Li4GeS4 [P-1] by r2SCAN meta-GGA → density 2.21 g/cc, cohesive energy (E_coh) 3.60 eV/atom; vs measured: Li4GeS4 (orthorhombic, Pnma): density = 2.248 g/cm³ (X-ray density)
Mn₄PdPt [P4/mmm] by r2SCAN meta-GGA → density 9.73 g/cc, cohesive energy (E_coh) 4.22 eV/atom, Fermi-level density of states 0.35 per eV per atom
Cs₂InPb₄ [I422] by HSE06 hybrid DFT → calculated lowest direct bandgap 1.11 eV
NaCdCl₃ [R-3] by DD-RSH-CAM with spin-orbit coupling → calculated band gap E_g 7.3 eV
vacancy-ordered double perovskite Cs₂PdBr₆ by an optimally tuned hybrid (PBE-based) → tuned short-range exact-exchange mixing parameter 37.0 %, Wannier spread Ω of the orbital used for tuning 3.42 Å²
WSeS [R3m] by r²SCAN+D4 → calculated offset of the lowest direct gap above the band gap E_g in a free-standing single layer 0.00 eV, monolayer ionization potential 5.64 eV, vacuum level difference across the freestanding monolayer 0.72 eV, calculated band gap increase from bulk to freestanding monolayer 0.70 eV, net magnetic moment per unit area of a freestanding monolayer 0 μB per nm²
TlBi [P4/mmm] by r2SCAN meta-GGA → atomic volume 32 A^3/atom
Mg₂SnF₆ [P-31m] by r2SCAN meta-GGA → atomic volume 14 A^3/atom
InAlCl4 [P21/c] by G0W0@r²SCAN → offset of the lowest direct bandgap above the fundamental bandgap in one-shot GW before excitonic corrections 0.03 eV
SrCuIO₆ [P312] by r²SCAN+rVV10 → atomic volume 13 A^3/atom
LiBi(CO₃)₂ [C2] by HSE06 hybrid DFT → calculated lowest direct bandgap 5.58 eV, density 4.63 g/cc
Ti₃O₂F₅ [Immm], double counting: following, kelvin: 600 by PBEsol+DMFT at 600 K → magnetic-ion character at the poorer band edge in DMFT, set to 0 if gapless or if a wide band determines the gap 0.0 %
Ca₂FeO₄ [Pbca], element: Fe by PBEsol+U+V → mean Hubbard parameter U from linear-response calculations 7.63 eV, metal–ligand Hubbard ⟨V⟩ (LR) 1.67 eV, d-orbital contribution to the valence band maximum from PBEsol+U+V 15 %
CsHfF₅ [P4/mmm] by PBE0 → calculated lowest direct bandgap 9.46 eV, density 4.31 g/cc, energy relative to the most stable decomposition products 14 meV/atom
Li₃PS₄ [Pmc2₁] by r2SCAN meta-GGA → atomic volume 20 A^3/atom
NbRh [P4/mmm] by r2SCAN meta-GGA → density 10.40 g/cc, energy relative to the most stable decomposition products -3 meV/atom, cohesive energy (E_coh) 6.39 eV/atom, Fermi-level density of states 0.79 per eV per atom